DFT results

At the r2SCAN+U level, MnFe6In3GaTiO18 in P3 shows a ΔE_f of -1.94 eV per atom.
At the r²SCAN level, Ti3W5Ru2 (1 1 0) in P4/mmm, #123 shows a work function Φ of 4.69 eV.
According to r2SCAN+U+rVV10, CdMn2WO6 in R3, #146 has a bulk modulus B of 145 GPa.
At the GGA-PBEsol level, Li2NiB2 in P4/mbm shows a magnetic moment of 0.00 μB per atom.
At the PBEsol+DMFT at 600 K with a fixed double counting, paramagnetic level, Hf2Nb2Fe4Ge3Si4 in I4/mmm (double counting: fixed, kelvin: 600) shows a PM-state E_gap (DMFT) of 0.0 eV, a DMFT mass enhancement 1/Z of 1.60, an electronic specific heat coefficient γ per formula unit from dynamical mean-field theory of 49.3 mJ/(mol K²), a max. long-lived local moment m_z (DMFT, PM phase) of 0.61 Bohr magnetons and a largest equal-time local moment along one axis in DMFT of 1.78 Bohr magnetons.
At the r²SCAN level, Eu3Cu2Se4 in R-3m shows a ΔE_f of -1.56 eV per atom.
At the r²SCAN level, Zr3Nb2Ge3 in P4bm, #100 shows a magnetic moment of 0.00 μB per atom.
According to PBEsol+DMFT at 600 K with a fixed double counting, paramagnetic, Co3Ga2 in I4/mmm, #139 (double counting: fixed, bands: pbesol, kelvin: 600) has a PM-state E_gap (DMFT) of 0.0 eV, a DMFT mass enhancement 1/Z of 2.40, an electronic specific heat coefficient γ per formula unit from dynamical mean-field theory of 52.3 mJ/(mol K²), a max. long-lived local moment m_z (DMFT, PM phase) of 0.75 Bohr magnetons and a largest equal-time local moment along one axis in DMFT of 1.55 Bohr magnetons.
According to HSE, KNO in Imm2 has a computed smallest direct gap of 1.44 eV.
According to r²SCAN, LiBe4P3 in I4mm, #107 has a calculated density of 1.97 g/cm^3, an E_compound − E_competing phases of 46 meV per atom and an E_coh of 3.78 eV per atom.
According to r2SCAN+U, TiGeMoO6 in P-1, #2 has a computed smallest direct gap of 1.46 eV.
At the PBEsol, quasi-harmonic to first order level, pyrite-type osmium ditelluride shows an α_L (directional mean, 300 K, PBEsol) of 6.3 ppm/°C, an average linear thermal expansion coefficient from 300 to 1000 K calculated with PBEsol of 6.6 ppm/°C, an average Grüneisen parameter at 300 K (PBEsol) of 1.52 and an isochoric thermal pressure coefficient at 300 K calculated with the PBEsol functional of 2.75 MPa/K.
At the GGA-PBEsol level, Fe2AlC in R-3m, #166 shows a ΔE_f of -0.15 eV per atom.
According to r2SCAN+rVV10, GaP3N6 in P-1 has a computed band gap E_g of 4.53 eV.
According to r²SCAN, Ni4GeSi3 in Pm, #6 has a calculated density of 6.64 g/cm^3, an E_coh of 4.97 eV per atom and an electronic DOS g(E_F) of 0.262 per eV per atom.
At the r²SCAN level, Ti2SiO6 in P-1, #2 shows a calculated density of 3.73 g/cm^3, an E_compound − E_competing phases of 80 meV per atom and an E_coh of 6.60 eV per atom.
According to derived from AFQMC on cohesion (with the RPA's size correction), Ge2TeO6 in P-31m, #162 has a correlation contribution to E_coh of 2.45 eV per atom.
At the r2SCAN+rVV10 level, BiGeSe4 in C2/m, #12 shows an average volume per atom of 29.6 Å^3/atom.
According to r²SCAN, Ag2CdO4 in I41/a has an average volume per atom of 12.4 Å^3/atom.
According to r2SCAN+rVV10, TbSn3Bi5 in P4/nmm, #129 has a ΔE_f of -0.14 eV per atom.
At the r²SCAN level, rock-salt LaO in Fm-3m shows an elastic shear modulus of 66 GPa and an elastic modulus (E) of 170 GPa.
According to r2SCAN+rVV10, Sb2B4O8(C2O4) in C2/c, #15 has a computed band gap E_g of 3.15 eV.
At the r²SCAN level, the (11-20) surface of BeWN2 in R3m shows an ionization energy of 4.22 eV.
According to HSE, CaMn3O4 in I-42m, #121 has a computed smallest direct gap of 2.34 eV.
At the r2SCAN+U level, BaNi2SiO6 in P1 shows a magnetic moment of 0.00 μB per atom.
According to r²SCAN, the (111) surface of Hf2IrCu in Fm-3m has a work function Φ of 3.54 eV.
At the r²SCAN level, Fe2SnGe in P4/nmm, #129 shows an average volume per atom of 17.2 Å^3/atom.
At the GGA-PBEsol level, Ni9Ge (1 1 1) in P4/m, #83 shows a work function Φ of 4.74 eV.
According to r2SCAN+rVV10, Nb2VS4 in Pbcm, #57 has an average volume per atom of 17.0 Å^3/atom.
At the PBEsol+DMFT at 600 K with a fixed double counting, paramagnetic level, Hf3Ti2N6 in C2/m (double counting: fixed, bands: pbesol, kelvin: 600) shows a PM-state E_gap (DMFT) of 0.0 eV, a DMFT mass enhancement 1/Z of 1.13, an electronic specific heat coefficient γ per formula unit from dynamical mean-field theory of 8.8 mJ/(mol K²), a max. long-lived local moment m_z (DMFT, PM phase) of 0.12 Bohr magnetons and a largest equal-time local moment along one axis in DMFT of 1.41 Bohr magnetons.
At the r2SCAN+rVV10 level, MoGeBi in P4/nmm, #129 shows an average volume per atom of 20.8 Å^3/atom.
According to r²SCAN, LiMgGaAlPbBi in Pm, #6 has a ΔE_f of -0.16 eV per atom.